DFT results

Compound, Case, Functional, Bond length Cl-Ta [Å], Height above the adsorbate-free surface's top heavy atom [Å]
Si(100)-(2×1) with one NH2 and one H coadsorbed on each dimer in a non-alternating arrangement along the row, "Cl atom (bonded to Ta; one of 5 alike) of intact adsorbed TaCl5, 0.85 nm⁻² coverage", r2SCAN+rVV10, 2.34, 1.9